Computed values

Compound; Symmetry; Case; Functional; Substitution energy [eV]
Mg2TaPd9; P4/mmm; Cd atom occupying a Mg lattice site, substituted fraction x = 1/8; DFT-HSE06; 0.81